reduced-density amorphous InGaZnO$_4$ (ρ = 5.53 g cm⁻³), Ga atom (neighbours O at 1.82, 1.86 and 1.88 Å; nearest metal In at 2.97 Å; 3.99 Å from the defect) with the most spin in its sphere at an O vacancy (charge +1; the missing O was bonded to 1 Ga and 2 Zn; nearest metals Ga at 1.8 Å, Zn at 1.9 Å, Zn at 2.2 Å, Zn at 3.2 Å and Zn at 3.5 Å) / HSE06 on r²SCAN geometries (remark: not checked against measurements; a learned potential made the glass; this method's Ga and In couplings were 30 to 70% too small in two measured radicals; the isotropic part lacks core polarization; this form is never the stable one in HSE06) / isotropic ⁶⁹Ga hyperfine coupling: 1679 MHz / principal ⁶⁹Ga hyperfine value (smallest in size): 1615 MHz / principal ⁶⁹Ga hyperfine value (middle in size): 1620 MHz / principal ⁶⁹Ga hyperfine value (largest in size): 1803 MHz
amorphous SiO2, one NH3 molecule, at one cell's bottleneck, in a ring of 9 Si and 9 O atoms, centred 1.99 Å from the nearest atom of the undisturbed glass, closest contact H to O 2.14 Å / r²SCAN+rVV10 (remark: a learned potential made the glass; a lower path may be missing) / length of the hop over the barrier: 2.0 Å / largest net move of an atom of the glass in the hop over the barrier: 0.9 Å / barrier of that single hop from its shallower side (at coarser settings): 0.20 eV / barrier of that single hop from its deeper side (at coarser settings): 0.56 eV